* substitutional F at the O site in low-density amorphous InGaZnO4 (ρ = 5.53 g/cm³), at an O site originally bonded to Ga at 1.86 Å, Zn at 1.94 Å, In at 2.32 Å, In at 2.40 Å: r2SCAN (remark: a learned potential made the glass; not checked against measurements; one site in one model) Fermi level, counted upwards from the conduction band minimum, at which the ion takes two electrons and parts into a neutral O vacancy and a distant ion (charge +1) 0.58 eV
* fluorine incorporated in place of oxygen in an amorphous oxide of In, Ga and Zn in the atomic ratio 1:3:6, at an O site originally bonded to Ga at 1.93 Å, Zn at 1.96 Å, Zn at 1.99 Å, Zn at 2.05 Å: r2SCAN (remark: a learned potential made the glass; not checked against measurements; one site in one model; includes a lasting rearrangement of the glass) Fermi level, counted upwards from the conduction band minimum, at which the ion takes two electrons and parts into a neutral O vacancy and a distant ion (charge +1) 0.86 eV
* chlorine incorporated in place of oxygen in an amorphous oxide of In, Ga and Zn in the atomic ratio 2:3:1, at an O site originally bonded to Ga at 1.94 Å, Ga at 2.06 Å, In at 2.23 Å, In at 2.37 Å: HISS (remark: a learned potential made the glass; not checked against measurements; one site in one model) Fermi level, counted upwards from the conduction band minimum, at which the ion takes two electrons and parts into a neutral O vacancy and a distant ion (charge +1) 0.52 eV
* chlorine incorporated in place of oxygen in an amorphous oxide of In, Ga and Zn in the atomic ratio 1:3:2, at an O site originally bonded to Ga at 1.82 Å, Zn at 1.99 Å, Zn at 2.00 Å, Zn at 2.02 Å: r2SCAN (remark: a learned potential made the glass; not checked against measurements; one site in one model) Fermi level, counted upwards from the conduction band minimum, at which the ion takes two electrons and parts into a neutral O vacancy and a distant ion (charge +1) 0.18 eV